DFT results

α-cristobalite SiO2(101) with 4.9 single silanols per nm², gain peak (mostly the Hf-H stretch of HfH bonded to five C, N and O) in the infrared difference spectrum (after less before, reacting groups only, field normal to the surface, 20 cm-1 line width) of the step O-Hf(C5H5)(NMe2)2* → O-HfH(C5H5)(NMe2)* + MeN=CH2 (earlier: HfCp(NMe2)3 binds at O-H and loses NMe2 as HNMe2), 1.6 nm² cell by r2SCAN+rVV10 (remark: not checked against measurements; the product may have lower forms) => IR intensity increase ΔI per cell, as one line of the same peak height 110 km/mol
hydrogen-terminated silicon (111) with one hydrogen atom on every surface atom, gain peak (mostly the umbrella of CH3 bonded to Si) in the infrared difference spectrum (after less before, reacting groups only, field normal to the surface, 20 cm-1 line width) of the step Si-H* + SiMe3(NMe2) → Si-SiMe3* + HNMe2, 1.2 nm² cell by r2SCAN+rVV10 (remark: not checked against measurements; this method's intensities are noisy on Si and Ge, and weak ones by twofold or more; the product may have lower forms) => IR intensity increase ΔI per cell, as one line of the same peak height 2.8 km/mol
β-Si3N4(0001) with 6.0 NH2 and 6.0 NH per nm², gain peak (mostly the antisymmetric N-H stretch of weakly hydrogen-bonded NH2 bonded to Si) in the infrared difference spectrum (after less before, reacting groups only, field normal to the surface, 20 cm-1 line width) of the step Mo(CO)6 → Mo(CO)5* + CO, 1.5 nm² cell by r2SCAN+rVV10 (remark: not checked against measurements; the product may have lower forms) => IR intensity increase ΔI per cell, as one line of the same peak height 16 km/mol
Ge(110) covered with hydrogen except at the reacting site, gain peak (mostly the umbrella of CH3 bonded to Si) in the infrared difference spectrum (after less before, reacting groups only, field normal to the surface, 20 cm-1 line width) of the step SiH3CH3(g) → SiH2CH3* + H* (at two bonded surface atoms (bare Ge and bare Ge)), 1.4 nm² cell by r2SCAN+rVV10 (remark: not checked against measurements; this method's intensities are noisy on Si and Ge, and weak ones by twofold or more; the product may have lower forms) => IR intensity increase ΔI per cell, as one line of the same peak height 4.5 km/mol